1. Li3Cu2F7 (space group Cmc21): r²SCAN magnetization M 0.00 Bohr magnetons per atom
2. Y2MnRh4P3 (space group P-4m2): r²SCAN magnetization M 0.00 Bohr magnetons per atom
3. tetragonal BaSr2CaNi (space group P4/mmm): r²SCAN magnetization M 0.00 Bohr magnetons per atom
4. Li5PuO6 (space group C2/m): r2SCAN+U magnetization M 0.00 Bohr magnetons per atom
5. rhombohedral Na3Li3MnBr8 (space group R-3m): r2SCAN+U+rVV10 magnetization M 0.00 Bohr magnetons per atom
6. trigonal RbMo(SO4)2 (space group P-3): r2SCAN+U magnetization M 0.25 Bohr magnetons per atom
7. InAl4Se7 (space group Pmn21): r2SCAN+rVV10 magnetization M 0.00 Bohr magnetons per atom
8. trigonal KTl3Mn2Cl9 (space group P-3m1): r2SCAN+U+rVV10 magnetization M 0.60 Bohr magnetons per atom
9. FeNb2S6 (space group C2/m): r2SCAN+rVV10 magnetization M 0.00 Bohr magnetons per atom
10. Rb2CeSnTe4 (space group P2/m): r2SCAN+rVV10 magnetization M 0.13 Bohr magnetons per atom
11. orthorhombic NaPtPaSe3 (space group Cmcm): r²SCAN magnetization M 0.00 Bohr magnetons per atom
12. hexagonal CrSeS (space group P-6m2): r2SCAN+rVV10 magnetization M 0.00 Bohr magnetons per atom
13. monoclinic Nb5Se8 (space group C2/m): r²SCAN magnetization M 0.10 Bohr magnetons per atom
14. monoclinic AgPuTeSe (space group C2/m): r2SCAN+rVV10 magnetization M 0.00 Bohr magnetons per atom
15. tetragonal NiHfAsO6 (space group P4_2nm): r2SCAN+U magnetization M 0.11 Bohr magnetons per atom
16. BiCrSbO6 (space group P42nm): r2SCAN+U magnetization M 0.00 Bohr magnetons per atom
17. trigonal CeZnSiH (space group P3m1): r²SCAN magnetization M 0.25 Bohr magnetons per atom
18. Ti3NbFe8 (space group R3m): r²SCAN magnetization M 1.18 Bohr magnetons per atom
19. hexagonal RbNiBr3 (space group P6_3/mmc): r2SCAN+U+rVV10 magnetization M 0.00 Bohr magnetons per atom
20. NpSb3S6 (space group P21/m): r2SCAN+rVV10 magnetization M 0.00 Bohr magnetons per atom
21. monoclinic CsPuCl14 (space group C2): r2SCAN+rVV10 magnetization M 0.17 Bohr magnetons per atom
22. triclinic CaRuO4 (space group P-1): r²SCAN magnetization M 0.00 Bohr magnetons per atom
23. rhombohedral NaPu2F7 (space group R-3m): r²SCAN magnetization M 0.00 Bohr magnetons per atom
24. Gd2RuGa6 (space group Fm-3m): r²SCAN magnetization M 0.00 Bohr magnetons per atom
25. monoclinic K2CrP2S7 (space group C2/m): r2SCAN+rVV10 magnetization M 0.00 Bohr magnetons per atom
26. tetragonal FeSb2 (space group I4/mcm): r²SCAN magnetization M 0.88 Bohr magnetons per atom
27. monoclinic Nb2FeRuAs2 (space group Pm): r²SCAN magnetization M 0.00 Bohr magnetons per atom
28. orthorhombic YSc2Zn2 (space group Cmcm): r²SCAN magnetization M 0.00 Bohr magnetons per atom
29. Na2NiPoO6 (space group P-31c): r2SCAN+U magnetization M 0.00 Bohr magnetons per atom
30. monoclinic AcRhF7 (space group P2_1): r²SCAN magnetization M 0.00 Bohr magnetons per atom
31. orthorhombic LaCoHf2N4 (space group Cmcm): r²SCAN magnetization M 0.25 Bohr magnetons per atom
32. monoclinic FeIrAs4 (space group P2/m): r²SCAN magnetization M 0.00 Bohr magnetons per atom